Computed values

compound, symmetry, theory, result, observed
CaGaInPt, Cmc21, r2SCAN, small-sphere absorption in water over the 400–700 nm range 19 μm²/μm³; small-sphere absorption in water over the 700–1350 nm range 6.0 μm²/μm³, -
Ruddlesden–Popper LaMn2O7Sr2, -, r²SCAN+U, real part of the dielectric function at 633 nm 3.4; imaginary part of the dielectric constant at a wavelength of 633 nm 1.5, -
CdBi2, Pnnm, r²SCAN+rVV10, average Bader volume of Cd 22.7 Å^3; average Bader volume of Bi 34.4 Å^3, -
CeClO3Ti, C2/m, r²SCAN+U, average Bader charge of Ce 2.16 e; average Bader charge of Ti 2.38 e; average Bader charge of O -1.26 e; average Bader charge of Cl -0.78 e, -
Ti3AlN, Pm-3m, r2SCAN, Fermi-level DOS projected onto Ti 3d orbitals (per eV per Ti atom) 1.13; Fermi-level DOS projected onto Al 3p orbitals (per eV per Al atom) 0.11; Fermi-level DOS projected onto N 2p orbitals (per eV per N atom) 0.083, -
Ni5RhSc6, Cmmm, r2SCAN, interband ε2 at 0.5 eV 36; interband ε2 at 0.75 eV 23; interband ε2 at 1 eV 12; interband ε2 at 1.25 eV 8.2; interband ε2 at 1.5 eV 7.5; interband ε2 at 2 eV 6.5, -
hilgenstockite (Ca4O9P2), -, r2SCAN, B0 85 GPa, -
Cl4Fr, P21/c, r²SCAN+rVV10, volume per atom 32.3 Å³/atom, -
HfSi2, Fddd, r2SCAN, calculated VBM–CBM gap 0.00 eV, "HfSi2 (Cmcm): band gap = 0 eV (metallic, no gap)"
NbO5V, P4/nmm, r²SCAN+SOC, valence-band spin splitting 0.00 meV; spin-splitting coefficient αVB 0.00 eV Å; spin splitting of the conduction band 0.00 meV; linear spin-splitting coefficient of the conduction band 0.00 eV Å, -
TaNb2Mo, P4/mmm, r2SCAN, B0 204 GPa, -
AsBa2InTe5, Cmc21, r²SCAN+rVV10, me* along a 0.17 m_e; electron effective mass along [001] 1.6 m_e; me*[010] 6.4 m_e, -
PtS4Sb, C2/m, r²SCAN+rVV10, interband ε2 at 0.5 eV 4.9; interband ε2 at 0.75 eV 7.2; interband ε2 at 1 eV 5.0; interband ε2 at 1.25 eV 3.0; interband ε2 at 1.5 eV 2.1; interband ε2 at 2 eV 4.7, -
AcNiF6, C2/m, r²SCAN+U shifted to the HSE06 gap, long-wavelength limit of the optical refractive index n∞ 1.69; electronic part of the relative permittivity (εel) 2.85; refractive index n (λ = 589 nm) 1.73; optical anisotropy Δn in the long-wavelength limit 0.100; optical birefringence at 589 nm 0.107; Abbe number Vd 21, -
CmCoH6, R-3m, HSE06, calculated lowest direct bandgap 2.87 eV; calculated energy gap including spin-orbit interaction 1.62 eV, -
Mn2Ni9Ta, P4/mmm, r2SCAN, unscreened plasma frequency 3.37 eV; r.m.s. Fermi speed 3.24 ×10⁵ m/s; ρλ 17.0 ×10⁻¹⁶ Ω m²; smallest principal plasma frequency 2.43 eV; maximum Drude plasma frequency 3.75 eV; product of bulk resistivity and mean free path (ρ0λ) along the optimal axis 14.2 ×10⁻¹⁶ Ω m², -
C5Ta6, C2/m, r2SCAN, single-crystal elastic constant C44 202 GPa; single-crystal elastic constant C55 215 GPa; single-crystal elastic constant C66 178 GPa; single-crystal elastic constant C15 -32.2 GPa; single-crystal elastic constant C25 31.7 GPa; single-crystal elastic constant C35 0.6 GPa, -
Bi2Se2Te, Immm, r²SCAN+rVV10, average Bader volume of Bi 24.6 Å^3; average Bader volume of Te 46.1 Å^3; average Bader volume of Se 35.3 Å^3, -
Ni9SiTi2, P4/mmm, r2SCAN, single-crystal elastic constant C11 325 GPa; single-crystal elastic constant C12 165 GPa; single-crystal elastic constant C13 174 GPa; single-crystal elastic constant C33 319 GPa; single-crystal elastic constant C44 147 GPa; single-crystal elastic constant C66 138 GPa, -
Y12Ni6Te, Im-3, r2SCAN, unscreened Drude plasma frequency ħω_p 1.45 eV; lowest-energy plasmon 12.87 eV; percentage of solar radiation absorbed by an opaque slab 46 %; visible transmittance T_vis at a film thickness of 10 nm 26 %; interband ε2 averaged over 800–2500 nm 36, -
CsIn2NpCl6, R3, r²SCAN+rVV10, Np–Cl nearest-neighbor distance 2.72 Å; In–Cl nearest-neighbor distance 2.91 Å; Cs–Cl nearest-neighbor distance 3.33 Å, -
(C4H4N2)(C2I2F4), P-1, HSE06, calculated VBM–CBM gap 4.46 eV, -
B10NiY2, Pbam, r2SCAN, unscreened Drude plasma frequency ħω_p 3.26 eV; lowest bare plasma energy over all polarisations 2.70 eV; lowest-energy plasmon 19.52 eV; percentage of solar radiation absorbed by an opaque slab 54 %; visible transmittance T_vis at a film thickness of 10 nm 35 %; energy width ΔE of the hyperbolic window 0.00 eV, -
La2PtO2, I4/mmm, r2SCAN, occupation n_5d per La atom 1.3; DOS-weighted average of E − E_VBM over occupied La 5d states -2.98 eV; occupation n_4f per La atom 0.2; DOS-weighted average of E − E_VBM over occupied La 4f states -2.17 eV; occupation n_5d per Pt atom 9.3; DOS-weighted average of E − E_VBM over occupied Pt 5d states -0.99 eV, -